formula & space group & theory & result \\
\hline
ScFe₆Ge₆ & P6/mmm & r²SCAN & n(Sc 3d) per atom summed over filled states 2.1; occupied Sc 3d band center relative to the Fermi level -2.50 eV; n(Fe 3d) per atom summed over filled states 6.8; occupied Fe 3d band center relative to the Fermi level -2.97 eV; n(Ge 4s) per atom summed over filled states 1.5; occupied Ge 4s band center relative to the Fermi level -9.41 eV \\
BaRhPdAl₅ & Imm2 & r²SCAN & ρλ product along the least favorable axis 26.8 ×10⁻¹⁶ Ω m² \\